Formula  Space group  measured  Functional  Result
CoF3  No. 12  CoF3 (hexagonal, R-3c): density 3.88 g/cm³  PBE+U  density 3.54 g/cm³
Li3PaO4  P2/c  -  r2SCAN  energy of formation -2.85 eV/atom
Ti2SrO5  No. 59  -  r2SCAN  net moment 0.00 μB/atom
MgSn(BO3)2  R-3  -  r2SCAN+rVV10  net moment 0.00 μB/atom
SnIrZrLi  No. 216  -  r2SCAN  density 9.64 g/cm³; cohesive energy 4.87 eV/atom; states at Fermi level 0.459 per eV per atom
Cs2SiTe3  No. 12  -  PBE  density 3.38 g/cm³; energy above competing phases 58 meV/atom; cohesive energy 2.86 eV/atom
La3Ba5As6  No. 146  -  r2SCAN  largest atomic moment 0.05 μB; magnetisation 0.01 T; size of the spin polarisation at Fermi level 21 %; lead of parallel spins over the best other order 1 meV per magnetic atom
GaAgTl2F6  No. 225  -  r2SCAN with spin-orbit coupling  spin splitting at the valence edge in r2SCAN 0.000 meV; Rashba coefficient of the valence edge in r2SCAN 0.00 eV Å; spin splitting at the conduction edge in r2SCAN 0.000 meV; Rashba coefficient of the conduction edge in r2SCAN 0.00 eV Å; valley splitting of the valence edge in r2SCAN 0.000 meV
Pt2Na3RbC4  No. 11  -  r2SCAN+rVV10  net moment 0.00 μB/atom
PdRh2Si  No. 62  -  PBE  bulk modulus 206 GPa
Mn4CsP3  No. 123  -  r2SCAN+rVV10  density 4.40 g/cm³; cohesive energy 3.81 eV/atom
Mn2OF3  No. 2  -  r2SCAN+U  largest atomic moment 4.21 μB; magnetisation 0.00 T; lead of parallel spins over the best other order -6 meV per magnetic atom